Calculated properties

WCl5 adsorbed on bare Ni(111), coverage 1.20 per nm², intact
functional: r2SCAN+rVV10
shortest bond from adsorbate W to surface Ni: 2.32 Å
shortest bond from adsorbate Cl to surface Ni: 2.27 Å
largest change in W-Cl bond length on adsorption: 0.309 Å